Calculated properties

With PBEsol, we obtain for the (112) face of Mg₅Si₃ (I4/mcm) a surface energy of 0.78 J/m². Calculations on the (100) face of Zn₉Ga₄Te₁₁ (Pm) with r2SCAN+rVV10 yield a surface energy of 0.47 J/m².